Computed values

Task: estimate the rev-vdW-DF2 result for the reaction HfH(cyclo[CCHCHCHCH])Cl* → HfHCl* + cyclo[CCHCHCHCH]* on Hf/N-terminated HfN(100) (remark: this method puts whole depositions too far uphill).
Answer: ΔE of reaction with adsorbates at infinite separation 1.58 eV

Task: estimate the PBEsol on HSE06 geometries result for interstitial N next to Ta substituting for Hf in baddeleyite-type HfO2 (charge -3, spin 1/2, about C1 symmetry, nucleus: Ta with 6 O at 1.98 to 2.33 Å and 1 N at 2.10 Å, part of the defect and with the most spin).
Answer: site spin magnetisation (Voronoi-cell integration) 0.544 electrons

Q: What does RPBE on rescaled rev-vdW-DF2 geometries give for subsurface interstitial F under the stepped Ir(211) surface (the most weakly bound atom of an adsorbed layer of 9.6 F atoms/nm² (7 per cell), with the others left on the surface, most stable site up to 2.15 Å deep) (remark: the same calculation in rev-vdW-DF2 missed its lab check on pure metals; metastable, as a structure with a displaced host atom lies over 1 eV lower)?
A: The relative energy vs. surface F is 5.27 eV.

Q: What does DFT-r2SCAN give for a free-standing 1.7 nm thick (010) film of HfSi2 in Cmcm (11 atomic layers, both faces Si-terminated and cut 2.10 Å above the next Hf layer)?
A: The separation of atomic planes 1 and 2 from the top after relaxation is 2.207 Å, the separation of atomic planes 2 and 3 from the top after relaxation is 0.626 Å and the separation of atomic planes 3 and 4 from the top after relaxation is 1.598 Å.

Q: What does r²SCAN+rVV10 give for Si-doped polar orthorhombic Hf0.75Zr0.25O2 (Pca2₁) with Si on 6.25% of cation sites (0 GPa, Hf23Zr7Si2O64 quasirandom supercell, single configuration, single domain, 1-axis on the long axis, 3-axis on the polarization vector as defined from cubic fluorite) (remark: not checked against measurements)?
A: The piezoelectric constant e33 is -2.10 C/m2, the piezoelectric constant e31 is -2.48 C/m2, the piezoelectric constant e32 is -1.63 C/m2, the piezoelectric constant e15 is -0.57 C/m2 and the piezoelectric constant e24 is 0.77 C/m2.

Task: estimate the ωB97M-V/C-PCM//B3LYP-D4 result for the aqueous oxidation of the Si-B bond of Si(OH)3-BH3⁻ (a cluster model of boron-doped silicon) by H2O2 (3 extra explicit H2O, [etchant] = 1 M, multistep oxidation, not the lowest path found) (remark: this method missed its lab check).
Answer: Δ‡G at 25 °C (greatest increase from the reactants or any preceding local minimum) 146.6 kJ mol⁻¹

Task: estimate the RPBE on rescaled rev-vdW-DF2 geometries result for the Sn_Ti defect 3.1 Å beneath the Si/Ti-terminated (210) surface of TiSi (lattice parameters b < c < a) (remark: the same calculation in rev-vdW-DF2 missed its lab check on pure metals).
Answer: formation energy of substitutional Sn on the Ti site (relative to bulk solid α-Sn and Ti) 3.91 eV and segregation energy E_seg with respect to the same type of site at a depth of 5.1 Å (negative if this site is favoured) -0.63 eV

Task: estimate the DFT (LDA) result for tetragonal (P42/nmc) Hf0.5Zr0.5O2 with Ba on 3.12% of the cation sites and Ta on 6.25% of the cation sites (stress-free, one quasi-random Zr15Hf14Ta2BaO64 cell) (remark: not checked against measurements; the tetragonal cell is distorted, and is tetragonal only on average).
Answer: minimum pseudocubic lattice parameter 5.057 Å, intermediate pseudocubic lattice parameter 5.063 Å and maximum pseudocubic lattice parameter 5.119 Å

Q: What does DFT-PBEsol give for the band of the rock of CH3 bonded to Si (mixed with the antisymmetric Si-C stretch of CH3 bonded to Si; the 3rd highest in wavenumber of 3 such; one mode per cell) at the reacting site after the step O-H* + SiMe3(OEt) → O-SiMe2(OEt)* + CH4 on α-cristobalite SiO2(101) surface with 4.9 single silanol groups per nm² (cell area 1.6 nm²) (remark: such values missed their lab check in r2SCAN+rVV10; the product may have lower forms)?
A: The harmonic frequency is 667 1/cm.

Q: What does HSE06 on r²SCAN geometries give for an O atom (bonded to 2 Ga and 1 Zn; 3.49 Å from the defect) at an O vacancy holding one H (charge -1; as H on metal; the missing O was bonded to 1 Ga and 3 Zn; nearest metals Zn at 1.6 Å, Zn at 2.2 Å, Zn at 2.2 Å, Ga at 2.3 Å and Zn at 3.3 Å) in amorphous Ga-Zn-O with Ga:Zn = 1:5 (remark: such values missed their lab check; a learned potential made the glass; it may ionize in a larger cell; metals trap two of the electrons, and in HSE06 such forms are almost never as stable as charge +1)?
A: The ¹⁷O quadrupole coupling constant (C_Q) is 4.75 MHz.

Task: estimate the DFT-r2SCAN result for Hf on Si's site next to Si on N's site in β-Si3N4 in P63/m (charge +3, on the N site with 3 Si at 1.73 to 1.74 Å) (remark: such values missed their lab check).
Answer: nitrogen 1s initial-state chemical shift in binding energy, referenced to the perfect lattice and averaged over the 2 atoms in the lower-valued of 2 distinct sets lying 2.5 Å from the centre of the defect 1.99 eV, initial-state N 1s core-level binding energy shift relative to the pristine crystal, averaged over 2 atoms at 2.5 Å from the defect center (higher value of 2 inequivalent site types at that distance) 2.63 eV, initial-state contribution to the N 1s XPS binding-energy shift from the pristine crystal, averaged over 2 atoms 3.1 Å from the defect centre 1.12 eV, initial-state N 1s core-level binding-energy shift relative to the perfect crystal (single atom 3.3 Å from the defect center, lower value of the 2 inequivalent sites at that distance) 2.09 eV, initial-state N 1s core-level shift (CLS, binding-energy scale) from pristine bulk for one atom in the shell 3.3 Å from the defect center, higher in value of the shell's 2 site classes 2.18 eV and nitrogen 1s initial-state chemical shift in binding energy, referenced to the perfect lattice and averaged over the 2 atoms in the lower-valued of 2 distinct sets lying 3.4 Å from the centre of the defect 1.25 eV

Q: What does DFT-HSE06 give for S substituting for N next to Li substituting for Ga in GaN (charge 0, spin 1/2, about Cs symmetry, nucleus: N with 3 Ga at 1.94 to 1.97 Å and 1 Li at 2.23 Å, with the most spin)?
A: The atomic p spin population ρp (PAW sphere) is 0.519 electrons.

Q: What does DFT-HSE06 give for the nitrogen vacancy with an added fluorine atom near the interface of Al2O3 deposited on GaN(0001) (in the GaN, 0.9 Å away from interface 2 with Al2O3, nitrogen face (000-1)) (remark: one site in one model; this method missed its lab check)?
A: The one third of the trace of the 69Ga hyperfine tensor A, atom with the most spin, charge state +1 is 995.2 MHz.

Task: estimate the RPBE result for Sn ad-cluster of 5 atoms on Rh(111) (unreacted adsorbed state) (remark: the same calculation in r2SCAN+rVV10 missed its lab check; the program warned about an electronic state).
Answer: E_upright/heaped − E_flat 1.59 eV

Task: estimate the RPBE//rev-vdW-DF2 result for the reaction Ru(CH3)Cp(CO)2* + O* → Ru(CH2)Cp(CO)2* + OH* on Ru(0001) precovered with 10.1 O per nm² (surface cell area 1.59 nm²) (remark: the barrier may be too high, as the path starts above the reactants' lowest state; the clean surface's cell may differ in width; it binds differently on the clean surface).
Answer: coverage-induced shift of the transition-state energy from its clean-surface value, both relative to the gas phase 1.84 eV

Task: estimate the r²SCAN+rVV10 result for the reaction H(g) → H(surface) on GaAs(110) slab, initially bare, with H surface coverage of 17.7 atoms per square nanometre (1.35 nm² surface cell) (remark: this method missed its lab check on metals; a rebuilt layer, which a real surface needn't reach).
Answer: ΔEr averaged over coverage from 0 to this value -2.23 eV